Formula  Space group  Case  Functional  Remark  Energy of substitution [eV]
YSi2  P6/mmm, no. 191  Pt_{Si} defect, 1 in 16  PET-OMAD-S (machine-learned potential)  -  -2.8
Au8AgZn5  I-4, no. 82  In_{Zn} defect (site 1 of 2), 1 in 10  r2SCAN+SOC  doubtful  0.3
3R graphite (C)  -  S_{C} defect, 1 in 50  rVV10  -  3.9
MoAl5  P6322  Sn substituting for Al (site 2 of 3), 1 in 30  hybrid DFT (HSE06)  doubtful: it includes the strain energy of another functional's geometry  1.2
chalcopyrite CuBS2  -  Ge_{Cu} defect, 1 in 8  hybrid DFT (HSE06)  -  4.3
Mg3GaAlN4  Cc, no. 9  In_{Al} defect, 1 in 4  DFT (r2SCAN)  -  3.8
CuAl2-type Ta2Ni  -  Ti_{Ni} defect, 1 in 8  DFT-PBEsol  -  1.9
SeO2  Pmc21, no. 26  Al_{Se} defect (site 2 of 2), 1 in 8  PBEsol+D3  doubtful: it includes the strain energy of another functional's geometry  -3.7
In3S4  I41/amd, no. 141  Zn_{In} defect (6-fold site), 1 in 12  DFT-PBEsol  -  -0.5
CoTl2GeO6  R3  Pb substituting for Ge, 1 in 4  DFT (r2SCAN)  -  2.8
PdNb2S4Se2  C2/m, no. 12  Ga_{Pd} defect, 1 in 5  DFT (r2SCAN)  doubtful: it includes the strain energy of another functional's geometry  0.5
Ta3N5  Cmcm  Ru substituting for Ta (site 2 of 2), 1 in 18  r2SCAN+D3(BJ)-ATM  doubtful: it includes the strain energy of another functional's geometry  6.0
KHO  P21/c, no. 14  Cs_{K} defect, 1 in 24  r2SCAN+D3(BJ)  -  0.4
Ta4AlGe  I422, no. 97  Bi_{Ge} defect, 1 in 4  PET-OMat-S (machine-learned potential)  -  3.4
Mg2PdAu4Zn  P4/mmm, no. 123  Ga_{Au} defect, 1 in 16  r2SCAN+rVV10+SOC  doubtful: it includes the strain energy of another functional's geometry  0.1
kesterite Cu2ZnSnSe4  -  Hf_{Cu} defect (site 1 of 2), 1 in 10  SOGGA  doubtful: it includes the strain energy of another functional's geometry  0.0